DFT results

We ran transition-state theory on r2SCAN+rVV10 on the reaction Ru(chd)(CO)3 → Ru(chd)(CO)2* + CO (Ru(chd)(CO)3 = tricarbonyl(1,3-cyclohexadiene)ruthenium) at a full inhibitor layer of acetic acid (bound by AcOH + OH* → C2H3O2* + H2O; 3.4 per nm²) on OH-terminated amorphous SiO2 (4.1 OH nm⁻²) (1.45 nm² surface unit cell, gas-phase pressure of 10 Pa) (remark: not checked against measurements; one patch of a glass that a learned potential made; the slab has a lower form; with estimated vibrations) and found that its Arrhenius activation energy of the surface reaction starting from the adsorbed state at 250 °C is 1.71 eV, its log10 of the attempt frequency for reaction from the adsorbed state in s⁻¹ at 250 °C is 13.9, its log10 of the rate constant from the adsorbed state in s⁻¹ at 250 °C is -2.6, its log10 k_r (reverse reaction, k_r in s⁻¹) at 250 °C is 10.1, its E_a,des of the gaseous product at 250 °C (Arrhenius) is 0.25 eV and its log₁₀ of the Arrhenius prefactor for desorption of the gaseous reaction product, in s⁻¹, at 250 °C is 13.5.